Computed values

Q: What does r2SCAN give for BaYMgNbO6 (space group P1) (remark: signs depend on the cell's orientation)?
A: The piezoelectric strain coefficient (d21) is -1.7 pC/N, the piezoelectric strain coefficient (d22) is 5.1 pC/N, the piezoelectric strain coefficient (d23) is 0.1 pC/N, the piezoelectric strain coefficient (d24) is -5.1 pC/N, the piezoelectric strain coefficient (d25) is -2.7 pC/N and the piezoelectric strain coefficient (d26) is 1.9 pC/N.

Task: estimate the r2SCAN result for Bi₇O₅F₁₁ (space group C2) (remark: signs depend on the cell's orientation).
Answer: piezoelectric strain coefficient (d14) -8.7 pC/N, piezoelectric strain coefficient (d16) -2.2 pC/N, piezoelectric strain coefficient (d21) -0.1 pC/N, piezoelectric strain coefficient (d22) -0.8 pC/N, piezoelectric strain coefficient (d23) -0.5 pC/N and piezoelectric strain coefficient (d25) -3.0 pC/N

Q: What does r2SCAN give for LiSi₂N₃ (space group Cmc2₁) (remark: signs depend on the cell's orientation)?
A: The piezoelectric strain coefficient (d15) is 2.3 pC/N, the piezoelectric strain coefficient (d24) is 0.5 pC/N, the piezoelectric strain coefficient (d31) is 1.6 pC/N, the piezoelectric strain coefficient (d32) is 0.7 pC/N and the piezoelectric strain coefficient (d33) is -2.5 pC/N.

Q: What does r2SCAN+rVV10 and r2SCAN give for MgCdSeS (space group R3m) (remark: signs depend on the cell's orientation)?
A: The piezoelectric strain coefficient (d15) is 2.9 pC/N, the piezoelectric strain coefficient (d22) is 5.0 pC/N, the piezoelectric strain coefficient (d31) is 3.2 pC/N and the piezoelectric strain coefficient (d33) is -6.4 pC/N.

Q: What does r2SCAN+U and HSE06 give for La₂CoTi₃O₁₀ (space group I4̄m2) (remark: signs depend on the cell's orientation)?
A: The piezoelectric strain coefficient (d15) is 0.3 pC/N and the piezoelectric strain coefficient (d31) is -0.4 pC/N.

Task: estimate the r2SCAN+rVV10 and r2SCAN result for ZnIn₂Se₂S₂ (space group P1) (remark: signs depend on the cell's orientation).
Answer: piezoelectric strain coefficient (d21) -0.6 pC/N, piezoelectric strain coefficient (d22) 0.6 pC/N, piezoelectric strain coefficient (d23) 0.2 pC/N, piezoelectric strain coefficient (d24) 2.3 pC/N, piezoelectric strain coefficient (d25) 7.4 pC/N and piezoelectric strain coefficient (d26) -0.3 pC/N

Q: What does r2SCAN+rVV10 and r2SCAN give for Cd₅Te₄Se (space group P3m1) (remark: signs depend on the cell's orientation)?
A: The piezoelectric strain coefficient (d15) is 8.2 pC/N, the piezoelectric strain coefficient (d22) is -1.7 pC/N, the piezoelectric strain coefficient (d31) is 2.5 pC/N and the piezoelectric strain coefficient (d33) is -4.6 pC/N.

Task: estimate the r2SCAN result for K₂LiBO₃ (space group C2) (remark: signs depend on the cell's orientation).
Answer: piezoelectric strain coefficient (d14) -12.6 pC/N, piezoelectric strain coefficient (d16) -1.1 pC/N, piezoelectric strain coefficient (d21) 1.2 pC/N, piezoelectric strain coefficient (d22) -1.2 pC/N, piezoelectric strain coefficient (d23) 1.1 pC/N and piezoelectric strain coefficient (d25) 6.2 pC/N

Task: estimate the r2SCAN result for BaSr₂MoN₄ (space group Pmn2₁) (remark: signs depend on the cell's orientation).
Answer: piezoelectric strain coefficient (d15) 7.2 pC/N, piezoelectric strain coefficient (d24) 10.2 pC/N, piezoelectric strain coefficient (d31) 32.0 pC/N, piezoelectric strain coefficient (d32) 1.1 pC/N and piezoelectric strain coefficient (d33) -41.3 pC/N

Q: What does r2SCAN give for CuAl₅Se₈ (space group C2) (remark: signs depend on the cell's orientation)?
A: The piezoelectric strain coefficient (d14) is 0.4 pC/N, the piezoelectric strain coefficient (d16) is 1.6 pC/N, the piezoelectric strain coefficient (d21) is 1.3 pC/N, the piezoelectric strain coefficient (d22) is -0.8 pC/N, the piezoelectric strain coefficient (d23) is -0.8 pC/N and the piezoelectric strain coefficient (d25) is -0.4 pC/N.

Q: What does r2SCAN give for HgZnS2 (space group Pmn21) (remark: signs depend on the cell's orientation)?
A: The piezoelectric strain coefficient (d15) is 10.7 pC/N, the piezoelectric strain coefficient (d24) is -13.8 pC/N, the piezoelectric strain coefficient (d31) is 6.3 pC/N, the piezoelectric strain coefficient (d32) is -4.2 pC/N and the piezoelectric strain coefficient (d33) is -0.8 pC/N.

Q: What does r2SCAN+rVV10 and r2SCAN give for MoO2Cl2·H2O (space group Pmn21) (remark: signs depend on the cell's orientation)?
A: The piezoelectric strain coefficient (d15) is 21.4 pC/N, the piezoelectric strain coefficient (d24) is 15.9 pC/N, the piezoelectric strain coefficient (d31) is -3.0 pC/N, the piezoelectric strain coefficient (d32) is -4.5 pC/N and the piezoelectric strain coefficient (d33) is 15.6 pC/N.

Q: What does r2SCAN give for Sr₂Nb₂O₇ (space group Cmc2₁) (remark: signs depend on the cell's orientation)?
A: The piezoelectric strain coefficient (d15) is -15.2 pC/N, the piezoelectric strain coefficient (d24) is 22.4 pC/N, the piezoelectric strain coefficient (d31) is 11.4 pC/N, the piezoelectric strain coefficient (d32) is 6.0 pC/N and the piezoelectric strain coefficient (d33) is -24.2 pC/N.

Q: What does r2SCAN+rVV10 and r2SCAN give for POF (space group P2₁) (remark: signs depend on the cell's orientation)?
A: The piezoelectric strain coefficient (d34) is -8.0 pC/N and the piezoelectric strain coefficient (d36) is 25.7 pC/N.

Task: estimate the r2SCAN result for Nb₂O₅ (space group P2₁2₁2₁) (remark: signs depend on the cell's orientation).
Answer: piezoelectric strain coefficient (d14) 15.8 pC/N, piezoelectric strain coefficient (d25) 18.5 pC/N and piezoelectric strain coefficient (d36) 29.5 pC/N

Q: What does r2SCAN give for Lu₅Y₁₁O₂₄ (space group P1) (remark: signs depend on the cell's orientation)?
A: The piezoelectric strain coefficient (d11) is -0.3 pC/N, the piezoelectric strain coefficient (d12) is 0.0 pC/N, the piezoelectric strain coefficient (d13) is 0.1 pC/N, the piezoelectric strain coefficient (d14) is 0.1 pC/N, the piezoelectric strain coefficient (d15) is 0.0 pC/N and the piezoelectric strain coefficient (d16) is 0.0 pC/N.